compound; space group; functional; width of the photon-energy range with hyperbolic dispersion [eV]; interband ε2 averaged over 800–2500 nm
YAgGa2Al; #119; r²SCAN; 0.10; 32
SrAuIn2; #11; r²SCAN; 0.00; 32
LaY5Ag6; #65; r²SCAN; 0.00; 30
YInGa2; #123; r²SCAN; 0.00; 34
AlSn4; #13; r²SCAN; 0.00; 94
LaPd8Pt4; #139; r²SCAN; 0.00; 54
Ni4Rh5; #139; r²SCAN; 0.00; 76
Sr2LaIn3; #65; r²SCAN; 0.00; 28